Within r2SCAN+rVV10, MoS2 [P-6m2] is found to have an E_f of -0.97 eV per atom. Experiment gives MoS2 (P63/mmc) a formation enthalpy of -276.01 kJ/mol (298 K). Within DFT-r2SCAN, CrGaAl [P4_2/mmc] is found to have an E_f of -0.06 eV per atom.